Computed values

amorphous In-Ga-Zn oxide (In:Ga:Zn = 1:1:4), O atom (neighbours Ga at 1.85 Å (which has 4 O), Zn at 1.91 Å (4 O), In at 2.11 Å (5 O)), defect-free, quenched sample 5, 1 eV broadening, energy scale calibrated to ZnO's measured peak by r²SCAN with half a core hole (remark: such values missed their lab check; a learned potential made the glass) => onset of the O K-edge absorption (where the cross-section reaches 0.25 Mb) 531.80 eV, centroid of the O K-edge absorption (over 528 to 548 eV) 539.00 eV, peak energy of the O K-edge absorption (1st of 3 peaks) 537.1 eV, peak energy of the O K-edge absorption (2nd of 3 peaks) 539.3 eV, peak energy of the O K-edge absorption (3rd of 3 peaks) 544.4 eV
non-crystalline In-Ga oxide of metal composition In:Ga = 1:2, In atom (bonded to 7 O at 2.14 to 2.43 Å), undefected host, quenched structure no. 3 by DFT-r2SCAN (remark: such values missed their lab check, which had only other elements; a learned potential made the glass; the sign means little, as η is near 1) => quadrupole coupling C_Q of ¹¹⁵In 108 MHz, field-gradient asymmetry η 0.96
formation of SiCl₃* and H* from SiHCl₃* on the Co/Si-terminated CoSi(100) slab with PF₃ preadsorbed at a surface density of 4.3 nm⁻², slab cell with a surface area of 1.17 nm² by rev-vdW-DF2 => Si-H distance in the transition state (breaking bond) 2.21 Å, magnitude of the transition state's imaginary frequency (rigid slab) 333 cm-1, net Bader charge on the adsorbate in the transition state -0.19 e, zero-point correction to the forward barrier -0.08 eV
a-GeS₂, one CO2 molecule by transition-state theory on PBE0-D3(BJ) on r²SCAN+rVV10 geometries (remark: not checked against measurements; a learned potential made the glass; may hold only below about 10^5 Pa; uncertain by an order of magnitude or more; a real film may be far more permeable; in some cells the barrier is only a lower bound for its path) => log10 of the permeability in mol/(m s Pa) (dilute gas, 25 °C, median over 5 cells) -20.4
single-layer α-In₂Se₃-structured AlInSe₃ with atomic planes Se/Al/Se/In/Se from the bottom up, the polar form is the one with its fourfold metal below, in a form with sixfold metals and the middle anion off-centre, on its own relaxed lattice by DFT-PBEsol (remark: not checked against measurements) => energy relative to the polar form -7.39 meV per 5-atom cell
H-terminated Ge(111) (one H per surface Ge atom), etch step (*Ge)GeH2F + HF(g) + H2O(g) → *GeH + GeH2F2(g) + H2O(g) (HF breaking the last Ge-Ge back bond, with H2O as the proton's relay), A_cell = 1.25 nm² by r²SCAN+rVV10 (remark: the saddle covers only part of the step) => change in the cell's outward dipole (at the transition state, from the surface before the step) 0.13 e Å, Hirshfeld charge of the reacting F atom (at the transition state) -0.17 e, Hirshfeld charge of the reacting O atom (at the transition state) -0.08 e
lone Mo adatom on the Cr-alloyed Cu(100) surface, with Cr in 25% of top-layer sites by transition-state theory on r²SCAN+rVV10 with PBEsol's prefactor (remark: not checked against measurements; functionals disagree on its spin; the added element's arrangement is assumed) => rate per path of hopping in the easiest direction (25 °C) 39000 s⁻¹, rate per path of hopping in the easiest direction (100 °C) 1.9e+06 s⁻¹, rate per path of hopping in the easiest direction (250 °C) 1.6e+08 s⁻¹, rate per path of hopping in the easiest direction (400 °C) 1.8e+09 s⁻¹
O vacancy in amorphous In–Si–O with a cation ratio In:Si of 14:1, EF − E_CBM = 0, Δμ = 0 with respect to ½O₂ by DFT-r2SCAN (remark: a learned potential made the glass; not checked against measurements) => standard deviation over sites of the formation energy (charge +2) 0.70 eV